Computed values

compound; space group; method; result
N2Sc4Te3; No. 62; PET-MAD-S 1.6 (machine-learned potential); cell volume per atom 22.7 Å3/atom
O10P3Pb2; No. 8; DFT (r2SCAN); E_f -2.09 eV/atom